AlCoRhTi (P4mm, #99) / PBEsol / elastic Debye temperature 446.4 K
ordered Al₀.₂₅Ga₀.₇₅F₃ (Im-3m, #229) / PET-MAD-S 1.6 (machine-learned potential) / elastic Debye temperature 593.4 K